Calculated properties

La2Pd3P4 (P-4m2)
functional: DFT-r2SCAN
mean ε2 over 800–2500 nm (interband only, no Drude term): 17